- hexagonal Zr$_{2}$TiNb$_{3}$ (space group P$\bar{6}$m2, hexagonal): LDA (VWN) (remark: doubtful: it includes the strain energy of another functional's geometry) energy of mixing from ZrTi2 and ZrNb2 in the P-6m2 structure 15.63 meV/atom